AgTi in Pm-3m by HSE06 → density of states within about 0.2 eV of the Fermi energy 0.555 states/eV per atom, DOS spin polarization near EF -1.25 %, maximum local spin moment 1.106 μ_B, relative energy vs. the P4/mmm polymorph -107.1 meV atom⁻¹
BiPS6Sn in R3, +3% (0001) biaxial strain, out-of-plane dimension fixed by r2SCAN+D3(BJ) → average nearest-neighbour interatomic distance 2.371 Å, shortest S–neighbor distance in the first coordination shell 2.270 Å, distance from sulfur to the furthest atom in its first coordination sphere 2.287 Å
PRhTh in F-43m by r2SCAN+SOC → volume 21.8 Å3/atom
AgLiP2Sr2 in Amm2 by WC → direction-averaged hole mass mh (harmonic mean) 0.197 mₑ
AlC2PbSc4 in P-6m2 by HSE06 → volume 18.2 Å3/atom
O3SnSr in Imma, (100)-plane biaxial strain: +2% by PBEsol → energy at which optical absorption first reaches 10 per micrometre 2.890 eV, reflectance (589 nm) 17.20 %, real part of the complex refractive index at 589 nm 2.412, k at 589 nm 0.094, real part of the complex refractive index at 193 nm 2.363, k at 193 nm 0.735
F6Ge4Se in R3 by r2SCAN+rVV10 → formation energy per atom -1.79 eV atom⁻¹
BiCaF6 in P-3 by SevenNet-l3i5 (machine-learned potential) (remark: doubtful) → volume 23.0 Å3/atom
V6CuCo in Pm-3 by PBEsol → volume 12.3 Å3/atom
MnO2SSeSr2Zn in P3m1 by vdW-DF-cx (remark: doubtful: it includes the strain energy of another functional's geometry) → formation energy per atom -1.93 eV atom⁻¹
CaN5Zr4 in I4/m by PBEsol → density of states within about 0.2 eV of the Fermi energy 0.257 states/eV per atom
Ta2V in I4/mmm by PBEsol → Debye temperature (elastic) 264.5 K
C10H10Br4N2Pt in C2/m, shear strain of +4.5% between the [001] and [010] directions by r2SCAN+D3(BJ) → theoretical minimum direct band gap 0.872 eV
AlBr6Ca in Fm-3m by HSE03 → theoretical electronic band gap 0.00 eV
Ag3AlS4 in Pc by r2SCAN → theoretical electronic band gap 0.00 eV
Fe5Ga in P-3m1 by PET-OMat-S (machine-learned potential) → modulus of rigidity (Hill average) 56.10 GPa, Young's modulus E in the Hill approximation 147.4 GPa, C11 255.8 GPa, C12 91.63 GPa, C13 51.34 GPa, C33 286.6 GPa